First-principles data

Q: What does r2SCAN+rVV10 give for a surface Ti atom (bonded to 8 Si, and to Cl of the adsorbate; level with the adsorbate-free surface's top heavy atom) beside intact adsorbed SiMe3Cl on bare TiSi$_{2}$ (001) substrate (C54 phase) (coverage 0.64 × 10¹⁴ cm⁻²) (remark: the thin slab distorts; the surface is metastable, as it has a lower form; at best metastable, as a reacted form is lower)?
A: The length of the shortest titanium–silicon bond is 2.56 Å, the maximum Ti–Si bond length is 2.86 Å and the Ti–Cl bond length to the adsorbate is 2.66 Å.